Calculated properties

formula, theory, remark, adsorption energy from the free atom (negative if bound) [eV]
isolated W adatom on Al(111) under 3% biaxial tensile strain, PBEsol, the same calculation in r2SCAN+rVV10 missed its lab check on metal adatoms; functionals disagree on its spin, -5.326
W monomer on a monolayer of Ru strained pseudomorphically to Cu(111), PBEsol, "the same calculation in r2SCAN+rVV10 missed its lab check on metal adatoms; the adatom is metastable, as it's lower once it enters or rearranges the surface; the adatom is partly embedded, or the surface buckles under it; the added element's arrangement is assumed", -8.553